Formula; System; Method; Remark; Result
polar orthorhombic (Pca21) HfO2 with N on 3.12% of the anion sites and compensating vacancies on 1.56% of the O sites; (001) film at 0% biaxial strain, Hf32O61N2 cell, single domain, axis 1 the long one and 3 along the polarization as counted from fluorite; LDA; not checked against measurements; "piezoelectric constant e33 -1.17 C/m²; piezoelectric constant e31 -1.06 C/m²; piezoelectric constant e32 -1.20 C/m²; piezoelectric constant e15 -0.11 C/m²; piezoelectric constant e24 0.68 C/m²"
Hf0.5Zr0.5O2:(Mg,Nb) in the polar Pca2₁ phase, on 6.25% and 12.5% of cation sites respectively; at zero stress, single quasirandom Hf13Zr13Nb4Mg2O64 supercell without domain walls, tensor axes: 1 long axis, 3 along P (P = 0 in fluorite); HSE06; not checked against measurements; "piezoelectric constant e33 -1.55 C/m²; piezoelectric constant e31 -2.95 C/m²; piezoelectric constant e32 -1.89 C/m²; piezoelectric constant e15 -0.44 C/m²; piezoelectric constant e24 0.61 C/m²"
wurtzite GaN with Mg on 16.7% of the cation sites and Hf on 16.7% of the cation sites; (0001) film at 0% biaxial strain, one quasi-random Ga32Mg8Hf8N48 cell, single domain; r2SCAN+rVV10; not checked against measurements; "piezoelectric constant e33 1.66 C/m²; piezoelectric constant e31 -0.51 C/m²; piezoelectric constant e15 -0.28 C/m²; piezoelectric constant e31,f of a clamped film -1.25 C/m²"
wurtzite GaN with Be on 25% of the cation sites and Zr on 25% of the cation sites; stress-free, one quasi-random Ga24Be12Zr12N48 cell, single domain; HSE06; not checked against measurements; "piezoelectric constant e33 1.84 C/m²; piezoelectric constant e31 -0.11 C/m²; piezoelectric constant e15 0.00 C/m²; piezoelectric constant e31,f of a clamped film -0.92 C/m²"